Calculated properties

- hafnium oxysulfide [P2₁3]: r2SCAN modulus of elasticity in shear 65 GPa, modulus of elasticity in tension 170 GPa
- Cs₂Rb₂PdTe₂Cl₂(130) slab [Cmmm]: r²SCAN+rVV10 surface energy γ 0.4 J m-2
- LiMgCd₂InS₅ [Pm]: r²SCAN+rVV10 atomic volume 24 Å3/atom
- LaCu₄Ga [Cmmm]: r2SCAN atomic volume 16 Å3/atom